Calculated properties

compound, symmetry, functional, result, observed
TiO2-II, -, HSE06 hybrid DFT, calculated smallest direct gap 4.25 eV, "TiO2 (anatase, I41/amd): smallest direct gap = 3.5 eV"
Cu3POSe3, No. 8, HSE06 hybrid DFT, calculated smallest direct gap 1.51 eV; calculated energy gap including spin-orbit interaction 1.27 eV, -
AgInGeS4, No. 82, HSE06 hybrid DFT, calculated smallest direct gap 2.84 eV, -
Be2PI, No. 122, HSE06 hybrid DFT, calculated smallest direct gap 2.52 eV, -